Calculated properties

When a nanosheet of α-SnO (3-layer slab) is calculated with LDA, the electron affinity χ is 3.9 eV. When SnO (P4/nmm) is measured, the electron affinity is 3.8 eV (printed film about 4 nm thick, UPS).

When a (100)-oriented ordered MgS₀.₆Te₀.₄ surface [I-4m2] (4.3 Å thick film) is calculated with PBE, the electron affinity χ is 3.1 eV.

We ran PBEsol on a (100)-oriented o-HfO₂ surface [Pca2₁] (5.2 Å thick film) and found that its theoretical bandgap is 4.1 eV. Experiment gives bulk HfO2 (monoclinic, P21/c) a band gap of 5.7 eV.

We ran HSE06 on ordered CsCdI₂.₅Br₀.₅ [I4/mmm] (remark: doubtful: it includes the strain energy of another functional's geometry) and found that its ΔH_mix relative to CsCdBr₃ (Pm-3m) and CsCdI₃ (Pm-3m) is 5.507 meV atom⁻¹.

We ran BLYP on a (11-20)-oriented GeSiCSn surface [R3m] (7.5 Å thick film) and found that its electron affinity χ is 3.9 eV.

We ran PBE on a neutral vacancy on the C sublattice (V_C) (site 1 of 5) in HfTa₃WC₅ [Cm] (30 atoms/cell) and found that its near-Fermi-level density of states (DOS, window half-width ≈ 0.4 eV) is 0.337 states/eV per atom.

We ran PBE+D3(BJ) on a nanosheet of WSTe [Pm] (2-layer slab) and found that its average nearest-neighbor distance ⟨dNN⟩ is 2.538 Å, its thickness t measured between outermost atomic centres is 10.43 Å and its mean layer spacing is 6.350 Å.

When the (10-10) surface of Sc2YN3 [P-3m1] (11.3 Å film) is calculated with SevenNet-0 (machine-learned potential), the surface energy is 2.4 J m-2.

We ran LDA on the (110) surface of galena (PbS) [Fm-3m] (6.4 Å film) and found that its surface energy is 0.7 J m-2.

When N-site C (C_N) in hexagonal InN (5.56% C-doped) is calculated with r2SCAN, the lattice constant a is 3.550 Å, the lattice parameter c is 5.758 Å, the mean dopant–neighbour distance over the 4 closest atoms is 2.178 Å and the ΔV_atom/V_atom is 0.479 %.

We ran HSE06 on HfZrSn4S8Se4 [Cm] (remark: doubtful: it includes the strain energy of another functional's geometry) and found that its ΔH_mix relative to HfSn₂S₄Se₂ (P3m1) and ZrSn₂S₄Se₂ (P3m1) is 0.070 meV atom⁻¹.

When a (110)-oriented CoAl₇ surface [P2/m] (12.1 Å thick film) is calculated with LDA (remark: doubtful), the near-Fermi-level density of states (DOS, window half-width ≈ 0.2 eV) is 0.497 states/eV per atom.

When Sn-site Bi (Bi_Sn) in ordered Si₀.₅Ge₀.₂₅Sn₀.₂₅ [P3m1] (1 out of 9) is calculated with PBEsol, the substitutional energy is 0.9 eV.

When the (0001) surface of hexagonal Na3P [P63/mmc] (4.4 Å film) is calculated with r2SCAN (remark: doubtful: it includes the strain energy of another functional's geometry), the surface energy is 0.4 J m-2.

When a (110)-oriented zincblende GaP surface (5.8 Å thick film) is calculated with PBEsol, the theoretical bandgap is 0.4 eV. Experiment gives bulk GaP (zincblende, F-43m) a band gap of 2.25 eV (indirect).

When neutral Au on the Mg site (Au_Mg) in Au₃Mg₂ [P-3m1] (magnesium-rich, 30 atoms/cell) is calculated with MACE-MPA-0 (machine-learned potential), the defect formation energy is 1.5 eV.